Compound; Space group; System; Functional; Remark; Surface energy γ [J m-2]
Ti2Ni3Zn; P-3m1; (10-11) surface; DFT-r2SCAN; -; 2.2
Mn5O8; C2/m; (001) surface; DFT-r2SCAN; may be polar; 1.1
K5Sc3F14; P4/mnc; (101) surface; DFT-r2SCAN; -; 0.5
triclinic MgMo₃S₄; P1, triclinic; (001) slab; DFT-r2SCAN; may be polar; 0.7
yavapaiite-type BaZr(PO₄)₂; -; (11-2) slab; r²SCAN+rVV10; -; 0.8
orthorhombic ScNi₄Si; Cmmm, orthorhombic; (100) slab, non-spin-polarized; DFT-r2SCAN; -; 2.1
chalcopyrite cadmium tin arsenide; I-42d, tetragonal; (001) slab; DFT-r2SCAN; -; 0.6
monoclinic Cd₅OS₄; P2₁, monoclinic; (10-1) slab; r²SCAN+rVV10; -; 0.6
cubic TiNb₃N₄; Pm-3m, cubic; (100) slab; DFT-r2SCAN; -; 1.2
triclinic Cu₂InAlSe₃S; P1, triclinic; (100) slab; DFT-r2SCAN; -; 0.4
cubic Fe₃Al (triiron aluminide); Fm-3m, cubic; (110) slab; DFT-r2SCAN; -; 2.1
tetragonal Th₂Cu₂Sn; P4/mbm, tetragonal; (201) slab; r²SCAN+rVV10; -; 1.4
CuCr2S4; Fd-3m; (311) surface; DFT-r2SCAN; -; 0.8
Hf3MnN; Cmcm; (023) surface; DFT-r2SCAN; -; 2.1
orthorhombic Y₃Ni; Pnma, orthorhombic; (031) slab; DFT-r2SCAN; -; 1.1
monoclinic CaTb₃Mn₄O₁₂; Pm, monoclinic; (010) slab; DFT-r2SCAN; -; 1.4